DFT results

the potassium yttrium iridium telluride K3YIr2Te6 (C2/m) was studied in DFT-HSE06, where its calculated VBM–CBM gap equals 1.53 eV.
Within DFT-HSE06, KGaGe4Se10 (I-4) is found to have a calculated VBM–CBM gap of 2.65 eV.